Simulation summary

Crystal  Space group  Case  Theory  Remark  Result
FeNiN  P4/mmm, #123  under biaxial strain of +1% in the (001) plane  PBEsol  -  density of states within about 0.2 eV of the Fermi level 0.734 states/eV per atom; mean Fermi velocity 2.718 10⁵ m/s; spin polarisation near the Fermi level -10.69 %; largest spin moment on one atom 2.154 μB; energy relative to the unstrained cell 2.832 meV/atom; mean in-plane stress, positive in tension 4.768 GPa
TaMoCSi  R3m, #160  under biaxial strain of -0.8% in the (0001) plane  r2SCAN  -  volume 13.5 Å³/atom
InGa2P2As  P3m1, #156  -  PBE  -  mean electron effective mass 0.07 m_e
Li2Sn5  P4/mbm, #127  -  LDA (VWN)  doubtful: the k-mesh, or the interpolation on it, may be too coarse  density of states within about 0.4 eV of the Fermi level 0.345 states/eV per atom